Computed values

| Formula | Space group | Theory | Result | measured |
|---|---|---|---|---|
| wurtzite AlN | P63mc | DFT (LDA) | elastic stiffness c33 374.5 GPa; elastic stiffness c44 115.5 GPa; isotropic Poisson ratio (VRH) 0.249; empirical-model Hv 18.68 GPa; polycrystalline longitudinal sound velocity 10.54 km s⁻¹; transverse acoustic velocity v_T in polycrystalline form 6.092 km s⁻¹ | C33 395 GPa (wurtzite), C44 118 GPa (hexagonal, single crystal, 298 K), Poisson's ratio 0.25 (ceramic, 298 K), Vickers hardness 12 GPa (wurtzite, ceramic, 298 K), longitudinal speed of sound 11 km/s, transverse speed of sound 6280 m/s (ceramic) |
| CuAu-I ordered InGaAs2 | P-4m2 | DFT-r2SCAN | elastic stiffness c33 100.9 GPa; elastic stiffness c44 46.68 GPa; isotropic Poisson ratio (VRH) 0.262; empirical-model Hv 5.526 GPa; polycrystalline longitudinal sound velocity 4.570 km s⁻¹; transverse acoustic velocity v_T in polycrystalline form 2.595 km s⁻¹ | - |
| CsRbPtCl₃Br₃ | R3m | DFT-PBE | elastic stiffness c33 16.31 GPa; elastic stiffness c44 4.47 GPa | - |
| ordered W₀.₅Mo₀.₅N | P6₃/mmc | DFT-PBEsol | elastic stiffness c33 822.1 GPa; elastic stiffness c44 225.7 GPa | - |